First-principles data

Within PBEsol at r2SCAN's lattice, the O(N)-O(N) associate in β-silicon nitride in P6₃/m (q = 0, point group C1) (remark: the structure may be metastable in r2SCAN) is found to have an average distance to 2 neighbouring Si atoms from the defect O whose closest Si is nearer of 1.630 Å and a ⟨d(O–Si)⟩ (2 neighbors, defect O with the larger minimum O–Si distance) of 1.651 Å.
Within RPBE at r2SCAN's lattice, the S(C)-O(C) associate in 4H-silicon carbide (4H polytype, +2 charge state, C1 symmetry) is found to have an average O–Si bond length over 2 bonds to the defect O of 1.764 Å.
The Oᵢ-Sb(Si) associate in silicon (q = +1, point group C1, approximately Cs) was studied in r2SCAN meta-GGA, where its O–Si separation averaged over 2 neighbours of the defect's oxygen atom (64-site supercell, single-k-point sampling) equals 1.611 Å and its total magnetic moment (spin contribution) equals 0 μ_B.